Computed values

Q: What does HISS give for InGaPSb [R3m] (on the lattice of InGaAsSb)?
A: The calculated E_gap is 0.00 eV.

Q: What does MACE-MPA-0+D3(BJ) (machine-learned potential) give for rhombohedral W2V2O11 [R-3m]?
A: The elastic constant C11 is 136.1 GPa, the elastic constant C12 is 76.96 GPa, the elastic constant C13 is 39.26 GPa, the elastic constant C33 is 70.22 GPa and the elastic constant C44 is -4.53 GPa.

Q: What does PBEsol give for Rb2TiCl6 [P-3m1] (on the lattice of Cs2TiCl6) (remark: without LO-TO splitting)?
A: The maximum zone-center phonon frequency (no LO-TO splitting) is 316 1/cm.

Task: estimate the LDA result for orthorhombic NiPtMoTi [Pmmm].
Answer: DOS within ~0.2 eV of EF 0.780 states/eV per atom and Fermi-surface average of vF 3.993 10⁵ m/s

Q: What does HSEsol give for tetragonal ZnReNb2 [P4/mmm]?
A: The bulk modulus K is 211 GPa.

Task: estimate the r2SCAN result for monoclinic Zn4S2SeTe [Pm] (-1.6% uniaxial strain along [100]).
Answer: maximum distance from Te to its first-shell neighbors 2.604 angstrom and average lateral strain 0.391 %

Task: estimate the r2SCAN result for tetragonal InIrCa2N [P4/mmm].
Answer: mean atomic volume 20.0 Å^3/atom

Task: estimate the r2SCAN result for CdZn3O4 [P-4m2] (+0.5% uniaxial strain along [001]).
Answer: mean atomic volume 12.8 Å^3/atom